DFT (r2SCAN) predicts that Sr₅Ca₂Sn₃N₂ (strontium calcium tin nitride) in Cmmm has a Sn 5s orbital occupancy per atom of 1.7, a Sn 5s-band center vs. EF (occupied states) of -6.80 eV, a Sn 5p orbital occupancy per atom of 3.8, a Sn 5p-band center vs. EF (occupied states) of -1.47 eV, a N 2p orbital occupancy per atom of 4.9 and a N 2p-band center vs. EF (occupied states) of -1.61 eV.

r²SCAN+rVV10 gives Tl₂Hg₂PtBr₈ (thallium mercury platinum bromide) in C2/m a Tl 6s orbital occupancy per atom of 2.0, a Tl 6s-band center vs. VBM (occupied states) of -3.86 eV, a Tl 6p orbital occupancy per atom of 0.8, a Hg 5d orbital occupancy per atom of 9.9, a Hg 5d-band center vs. VBM (occupied states) of -6.58 eV and a Pt 5d orbital occupancy per atom of 8.8.

r²SCAN+U gives FeInCrF₆ (iron indium chromium fluoride) in C2 a Fe 3d orbital occupancy per atom of 6.1, a Fe 3d-band center vs. VBM (occupied states) of -3.31 eV, an In 5s orbital occupancy per atom of 1.9, an In 5s-band center vs. VBM (occupied states) of -1.56 eV, an In 5p orbital occupancy per atom of 0.3 and an In 5p-band center vs. VBM (occupied states) of -5.22 eV.

DFT (r2SCAN) predicts that Ba₂Au₃In₄Sn intermetallic in P4̄m2 has a Ba 5p orbital occupancy per atom of 6.0, a Ba 5p-band center vs. EF (occupied states) of -13.84 eV, an Au 5d orbital occupancy per atom of 9.7, an Au 5d-band center vs. EF (occupied states) of -4.63 eV, an In 5s orbital occupancy per atom of 1.4 and an In 5s-band center vs. EF (occupied states) of -5.42 eV.

DFT (r2SCAN) predicts that Nd₂MgNi₂ intermetallic in P4/mbm has a Nd 5d orbital occupancy per atom of 2.5, a Nd 5d-band center vs. EF (occupied states) of -1.94 eV, a Ni 3d orbital occupancy per atom of 8.9 and a Ni 3d-band center vs. EF (occupied states) of -1.69 eV.

r²SCAN+U gives MnSb2O6 in P42/mnm an O 2p orbital occupancy per atom of 5.1 and an O 2p-band center vs. VBM (occupied states) of -4.34 eV.

DFT (r2SCAN) gives SrAu₂S₄ (strontium gold sulfide) in I4₁/a an Au 5d orbital occupancy per atom of 9.1, an Au 5d-band center vs. VBM (occupied states) of -4.33 eV, a S 3p orbital occupancy per atom of 4.8 and a S 3p-band center vs. VBM (occupied states) of -2.33 eV.

DFT (r2SCAN) gives YbMnIrGe2 in I-4m2 an Yb 5d orbital occupancy per atom of 2.0, an Yb 5d-band center vs. EF (occupied states) of -4.11 eV, an Yb 4f orbital occupancy per atom of 13.7, an Yb 4f-band center vs. EF (occupied states) of -0.37 eV, a Mn 3d orbital occupancy per atom of 5.6 and a Mn 3d-band center vs. EF (occupied states) of -2.87 eV.

DFT (r2SCAN) gives Pt₁₂GaSn₃ intermetallic in P4/mmm a Sn 5s orbital occupancy per atom of 1.4, a Sn 5s-band center vs. EF (occupied states) of -8.19 eV, a Sn 5p orbital occupancy per atom of 2.5 and a Sn 5p-band center vs. EF (occupied states) of -5.45 eV.

DFT (r2SCAN) gives Co2AuZn3 in Cmmm a Co 3d orbital occupancy per atom of 7.9, a Co 3d-band center vs. EF (occupied states) of -2.26 eV, an Au 5d orbital occupancy per atom of 9.7, an Au 5d-band center vs. EF (occupied states) of -5.49 eV, a Zn 3d orbital occupancy per atom of 10 and a Zn 3d-band center vs. EF (occupied states) of -7.67 eV.

r²SCAN+rVV10 gives Tl₅PaTe₅ (thallium protactinium telluride) in C2/m a Tl 6s orbital occupancy per atom of 1.9, a Tl 6s-band center vs. VBM (occupied states) of -4.91 eV, a Tl 6p orbital occupancy per atom of 1.1, a Pa 6d orbital occupancy per atom of 2.8, a Pa 5f orbital occupancy per atom of 1.7 and a Pa 5f-band center vs. VBM (occupied states) of -0.97 eV.

DFT (r2SCAN) gives Sn₁₅Os₃O₁₄ (tin osmium oxide) in Cm a Sn 5s orbital occupancy per atom of 1.2, a Sn 5s-band center vs. VBM (occupied states) of -6.08 eV, a Sn 5p orbital occupancy per atom of 1.6, a Sn 5p-band center vs. VBM (occupied states) of -3.42 eV, an Os 5d orbital occupancy per atom of 7.4 and an Os 5d-band center vs. VBM (occupied states) of -1.51 eV.

DFT (r2SCAN) predicts that Mn₃Pd₁₂Sn intermetallic in P4/mmm has a Sn 5p orbital occupancy per atom of 2.4 and a Sn 5p-band center vs. EF (occupied states) of -4.27 eV.

r²SCAN+rVV10 gives C₆HF₃N₄ in P2₁2₁2₁ a C 2p orbital occupancy per atom of 2.2, a C 2p-band center vs. VBM (occupied states) of -5.55 eV, a H 1s orbital occupancy per atom of 0.5, a H 1s-band center vs. VBM (occupied states) of -8.73 eV, a N 2p orbital occupancy per atom of 3.5 and a N 2p-band center vs. VBM (occupied states) of -3.65 eV.

DFT (r2SCAN) gives BaPdAgIn in R3m an In 5s orbital occupancy per atom of 1.4, an In 5s-band center vs. EF (occupied states) of -5.83 eV, an In 5p orbital occupancy per atom of 2.6 and an In 5p-band center vs. EF (occupied states) of -2.28 eV.

DFT (r2SCAN) predicts that La₃Mg₃PtAu₂ intermetallic in P6̄2m has a La 5d orbital occupancy per atom of 2.5, a La 5d-band center vs. EF (occupied states) of -2.08 eV, a La 4f orbital occupancy per atom of 0.2, a La 4f-band center vs. EF (occupied states) of -1.73 eV, a Pt 5d orbital occupancy per atom of 9.3 and a Pt 5d-band center vs. EF (occupied states) of -3.32 eV.

r²SCAN+rVV10 predicts that C₁₂H₁₈O₇ in P1̄ has a C 2p orbital occupancy per atom of 2.6, a C 2p-band center vs. VBM (occupied states) of -4.47 eV, a H 1s orbital occupancy per atom of 0.7, a H 1s-band center vs. VBM (occupied states) of -4.64 eV, an O 2p orbital occupancy per atom of 4.4 and an O 2p-band center vs. VBM (occupied states) of -3.52 eV.

DFT (r2SCAN) predicts that BiCuPdS3 in P212121 has a Bi 6s orbital occupancy per atom of 1.9, a Bi 6s-band center vs. VBM (occupied states) of -10.72 eV, a Bi 6p orbital occupancy per atom of 2.3, a Cu 3d orbital occupancy per atom of 9.7, a Cu 3d-band center vs. VBM (occupied states) of -1.96 eV and a Pd 4d orbital occupancy per atom of 8.9.

DFT (r2SCAN) predicts that Be₂Rb₂Si₂O₇ in Pnn2 has a Rb 4p orbital occupancy per atom of 5.9, a Rb 4p-band center vs. VBM (occupied states) of -8.55 eV, a Si 3p orbital occupancy per atom of 0.9, a Si 3p-band center vs. VBM (occupied states) of -4.05 eV, an O 2p orbital occupancy per atom of 5.2 and an O 2p-band center vs. VBM (occupied states) of -2.29 eV.

DFT (r2SCAN) gives Y₄CNS₂ in P2/m an Y 4d orbital occupancy per atom of 1.7, an Y 4d-band center vs. EF (occupied states) of -3.47 eV, a C 2p orbital occupancy per atom of 3.4, a C 2p-band center vs. EF (occupied states) of -2.17 eV, a N 2p orbital occupancy per atom of 4.2 and a N 2p-band center vs. EF (occupied states) of -3.57 eV.

r²SCAN+rVV10 predicts that PuC₁₀O₂N₂H₁₀Cl₄ in P1̄ has a Pu 5f orbital occupancy per atom of 4.9, a Pu 5f-band center vs. VBM (occupied states) of -1.70 eV, a C 2p orbital occupancy per atom of 2.7, a C 2p-band center vs. VBM (occupied states) of -5.18 eV, an O 2p orbital occupancy per atom of 4.1 and an O 2p-band center vs. VBM (occupied states) of -3.32 eV.

DFT (r2SCAN) gives Zr₃HfGe₂C₂ in P3m1 a C 2p orbital occupancy per atom of 3.3 and a C 2p-band center vs. EF (occupied states) of -3.42 eV.

DFT (r2SCAN) predicts that GdAsO3 in P21/c has a Gd 5d orbital occupancy per atom of 1.1, a Gd 5d-band center vs. VBM (occupied states) of -3.69 eV, a Gd 4f orbital occupancy per atom of 7.1, a Gd 4f-band center vs. VBM (occupied states) of -3.93 eV, an As 4s orbital occupancy per atom of 1.1 and an As 4s-band center vs. VBM (occupied states) of -7.49 eV.

r²SCAN+rVV10 gives C₈H₁₀FeN₄O₆S₂ in P1̄ a N 2p orbital occupancy per atom of 3.0, a N 2p-band center vs. VBM (occupied states) of -7.20 eV, a H 1s orbital occupancy per atom of 0.4, a H 1s-band center vs. VBM (occupied states) of -9.07 eV, a S 3p orbital occupancy per atom of 4.4 and a S 3p-band center vs. VBM (occupied states) of -3.24 eV.

DFT (r2SCAN) gives Ag₃ZnIn intermetallic in P1̄ an In 5p orbital occupancy per atom of 2.8 and an In 5p-band center vs. EF (occupied states) of -3.50 eV.

DFT (r2SCAN) predicts that Sr₂Mg₁₂Ag₇ intermetallic in P6̄ has an Ag 4d orbital occupancy per atom of 9.9 and an Ag 4d-band center vs. EF (occupied states) of -5.34 eV.

r²SCAN+rVV10 predicts that Ag3TeSe in R-3m has an Ag 4d orbital occupancy per atom of 9.8, an Ag 4d-band center vs. EF (occupied states) of -4.52 eV, a Te 5s orbital occupancy per atom of 1.9, a Te 5s-band center vs. EF (occupied states) of -11.88 eV, a Te 5p orbital occupancy per atom of 4.4 and a Te 5p-band center vs. EF (occupied states) of -3.43 eV.

DFT (r2SCAN) gives La₃Mn₂Ga₉ intermetallic in Immm a Ga 4s orbital occupancy per atom of 1.0, a Ga 4s-band center vs. EF (occupied states) of -6.77 eV, a Ga 4p orbital occupancy per atom of 2.1 and a Ga 4p-band center vs. EF (occupied states) of -3.15 eV.

DFT (r2SCAN) predicts that Ag₆InSb (silver indium antimonide) in P4/mmm has an Ag 4d orbital occupancy per atom of 9.8, an Ag 4d-band center vs. EF (occupied states) of -4.99 eV, an In 5s orbital occupancy per atom of 1.4, an In 5s-band center vs. EF (occupied states) of -5.93 eV, an In 5p orbital occupancy per atom of 2.5 and an In 5p-band center vs. EF (occupied states) of -3.39 eV.

r²SCAN+rVV10 gives C₁₄H₁₀FNOS in P1̄ a C 2p orbital occupancy per atom of 2.7, a C 2p-band center vs. VBM (occupied states) of -5.38 eV, a H 1s orbital occupancy per atom of 0.7, a H 1s-band center vs. VBM (occupied states) of -6.20 eV, an O 2p orbital occupancy per atom of 4.1 and an O 2p-band center vs. VBM (occupied states) of -5.00 eV.

DFT (r2SCAN) predicts that Ag3Sn4 in C2/m has an Ag 4d orbital occupancy per atom of 9.8, an Ag 4d-band center vs. EF (occupied states) of -5.39 eV, a Sn 5s orbital occupancy per atom of 1.7, a Sn 5s-band center vs. EF (occupied states) of -6.99 eV, a Sn 5p orbital occupancy per atom of 2.6 and a Sn 5p-band center vs. EF (occupied states) of -3.02 eV.

r²SCAN+U gives WCoLaNaO₆ in P2₁ a La 5d orbital occupancy per atom of 1.1, a La 5d-band center vs. VBM (occupied states) of -3.32 eV, a La 4f orbital occupancy per atom of 0.2, a La 4f-band center vs. VBM (occupied states) of -2.27 eV, a Co 3d orbital occupancy per atom of 7.1 and a Co 3d-band center vs. VBM (occupied states) of -2.51 eV.